DFT results

MS-B86bl predicts that Sc5SiS4 [I4/m, #87] (remark: doubtful: it includes the strain energy of another functional's geometry) has an E_f of -1.64 eV per atom. r2SCAN+SOC predicts that rock-salt indium arsenide [Fm-3m, #225] (remark: doubtful: it includes the strain energy of another functional's geometry) has an E_f of -0.16 eV per atom. In the lab, InAs (F-43m) shows a formation enthalpy of -0.304 eV/atom (298 K). DFT-LDA predicts that BaBrI [P-62m, #189] (remark: doubtful: it includes the strain energy of another functional's geometry) has an E_f of -2.42 eV per atom. GAM predicts that Pt5Ga3 [Pbam, #55] has an E_f of -0.73 eV per atom. vdW-DF-cx predicts that BaW3Se3 [P63/m, #176] (remark: doubtful: it includes the strain energy of another functional's geometry) has an E_f of -0.65 eV per atom. MS0 gives Sc4BiSe3 [I4/mmm, #139] (remark: doubtful: it includes the strain energy of another functional's geometry) an E_f of -1.38 eV per atom. MACE-MPA-0 (machine-learned potential) gives ZnCdSe4 [P21/c] an E_f of -0.34 eV per atom. r2SCAN meta-GGA predicts that Pd3NiSb8 [R-3, #148] has an E_f of -0.29 eV per atom. DFT-LDA gives YMn4Si2 [Cmmm, #65] (remark: doubtful: it includes the strain energy of another functional's geometry) an E_f of -0.55 eV per atom. DFT (PBEsol) gives Ni5AgIn9 [P31m, #157] an E_f of -0.16 eV per atom. DFT (PBEsol) predicts that Ag2SbTe2Se [Cmc21] has an E_f of 0.01 eV per atom. optB88-vdW gives Mg5S3TeSe [Imm2, #44] (remark: doubtful: it includes the strain energy of another functional's geometry) an E_f of -1.35 eV per atom.